Simulation summary

optB88-vdW//rev-vdW-DF2 run on the reaction HCOOH* → COOH* + H* on Ru(0001) precovered with 1.9 (EtCp) per nm², 1.59 nm² cell (remark: the same calculation in rev-vdW-DF2 missed its lab check on clean surfaces' barriers; the clean surface's cell may differ in width) finished: energy of the transition state less that on the clean surface, both relative to the gas = 0.11 eV
optB88-vdW//rev-vdW-DF2 run on H₂* dissociation to 2 H* on Mo(321) pre-covered with 16.2 Si atoms/nm², 1.11 nm² of surface per periodic cell (remark: the same calculation in rev-vdW-DF2 missed its lab check on clean surfaces' barriers; it binds differently on the clean surface) finished: energy of the transition state less that on the clean surface, both relative to the gas = 1.01 eV